Task: estimate the r2SCAN meta-GGA result for D022 Al$_3$Ti(001) (space group No. 139).
Answer: surface energy 1.9 J/m2

Q: What does r2SCAN meta-GGA give for Cr$_2$MnN$_2$ (space group No. 139)?
A: The formation energy is -0.7 eV/atom.

Q: What does r²SCAN+U give for V$_2$Cs$_2$HBr$_5$ (space group No. 38)?
A: The formation energy is -1.4 eV/atom.

Task: estimate the r2SCAN meta-GGA result for MnCsO$_4$ (space group No. 141).
Answer: density 3.64 g/cm³, energy above competing phases 3 meV/atom and cohesive energy 4.14 eV/atom
Experiment gives MnCsO4 (orthorhombic, Pnma) a density of 3.579 g/cm³.